Calculated properties

Within GFN1-xTB (tight binding), an atomically thin sheet of NbSSe is found to have an electronic density of states near the Fermi level (within about 0.4 eV) of 0.983 states/eV per atom.
BiGaMg4 [R-3m] was studied in PBEsol+D3, where its electronic density of states near the Fermi level (within about 0.4 eV) equals 0.186 states/eV per atom.
Ni2CoPtSi4 [Pm] was studied in PBEsol, where its electronic density of states near the Fermi level (within about 0.4 eV) equals 0.289 states/eV per atom.
N substituting for B (N_B) in LaB6 [Pm-3m] (1 of 24 replaced) was studied in PBE+D4, where its electronic density of states near the Fermi level (within about 0.4 eV) equals 0.166 states/eV per atom.
Within r2SCAN, a neutral Co vacancy defect (Vac_Co) (14-fold site) in FeCo [C2/m] (cell size N_atoms = 24) is found to have an electronic density of states near the Fermi level (within about 0.4 eV) of 0.493 states/eV per atom, a spin polarisation of the electronic states near the Fermi level of -44.61 %, a net spin magnetisation per cell of 54.11 Bohr magnetons and a maximum local spin moment of 3.041 Bohr magnetons.
Co3VN [Pm-3m] was studied in LDA, where its electronic density of states near the Fermi level (within about 0.4 eV) equals 1.360 states/eV per atom, its spin polarisation of the electronic states near the Fermi level equals 30.56 % and its maximum local spin moment equals 1.195 Bohr magnetons.
Within PBE+D3(BJ), AgZn [C2/m] is found to have an electronic density of states near the Fermi level (within about 0.4 eV) of 0.240 states/eV per atom.
Mo2RuIrO8 [P2/m] was studied in r2SCAN, where its electronic density of states near the Fermi level (within about 0.4 eV) equals 0.495 states/eV per atom.
Co substituting for Ru (Co_Ru) in Al2Ru2LaB [P4/mmm] (1 of 8 replaced) was studied in PBEsol, where its electronic density of states near the Fermi level (within about 0.4 eV) equals 0.444 states/eV per atom.
Within RPBE, SnGeC2 [P2_1/m] is found to have an electronic density of states near the Fermi level (within about 0.4 eV) of 0.063 states/eV per atom.
Within PBE, Hf substituting for Zr (Hf_Zr) in CrZr2B2 [P4/mbm] (1 of 12 replaced) (remark: not the ground state) is found to have an electronic density of states near the Fermi level (within about 0.4 eV) of 0.691 states/eV per atom, a spin polarisation of the electronic states near the Fermi level of -35.47 %, a net spin magnetisation per cell of 5.251 Bohr magnetons and a maximum local spin moment of 1.026 Bohr magnetons.
Within r2SCAN, O substituting for P (O_P) in AlGaNP [Pmm2] (x_O = 12.5%) is found to have an electronic density of states near the Fermi level (within about 0.4 eV) of 0.071 states/eV per atom.
An atomically thin sheet of MoTaTe3Se was studied in PBEsol (remark: doubtful), where its electronic density of states near the Fermi level (within about 0.4 eV) equals 0.592 states/eV per atom.
Within PBE+D3(BJ), MoHfS4 [Cm] (remark: doubtful) is found to have an electronic density of states near the Fermi level (within about 0.4 eV) of 0.169 states/eV per atom.
Within r2SCAN+D3(BJ), Mo3ZrTe8 [Pm] is found to have an electronic density of states near the Fermi level (within about 0.4 eV) of 0.461 states/eV per atom.
Within optB88-vdW, HfTaSe3Te [Pm] is found to have an electronic density of states near the Fermi level (within about 0.4 eV) of 0.418 states/eV per atom.
Within PBEsol, IrTiO4 [P-42_1m] is found to have an electronic density of states near the Fermi level (within about 0.4 eV) of 0.370 states/eV per atom.
Within PBEsol, Cl substituting for C (Cl_C) (next to 4 Hf and 2 Ta) in TaHf4C5 [I4/m] (x_Cl = 20%) is found to have an electronic density of states near the Fermi level (within about 0.4 eV) of 0.388 states/eV per atom.
A neutral B vacancy defect (Vac_B) (site 2 of 4) in CrMoB8 [C2/m] (cell size N_atoms = 30) was studied in PBE, where its electronic density of states near the Fermi level (within about 0.4 eV) equals 0.240 states/eV per atom.
SnCuLi2 [F-43m] was studied in PBEsol, where its electronic density of states near the Fermi level (within about 0.4 eV) equals 0.256 states/eV per atom.
A neutral Ge vacancy defect (Vac_Ge) (next to 4 Si) in SnSi5C4Ge2 [P1] (cell size N_atoms = 24) was studied in r2SCAN, where its electronic density of states near the Fermi level (within about 0.4 eV) equals 0.123 states/eV per atom.
Within PBEsol, a neutral Ti-on-Hf antisite (site 2 of 2) in Hf2ZrTiN4 [R3m] (32-atom cell) is found to have an electronic density of states near the Fermi level (within about 0.4 eV) of 0.347 states/eV per atom.
Within r2SCAN, Ni3CoSi4 [Pm] is found to have an electronic density of states near the Fermi level (within about 0.4 eV) of 0.268 states/eV per atom.
Within r2SCAN, Cd substituting for Ag in AgCu2 [P-3m1] (1 in 9) (remark: doubtful) is found to have an electronic density of states near the Fermi level (within about 0.4 eV) of 0.296 states/eV per atom.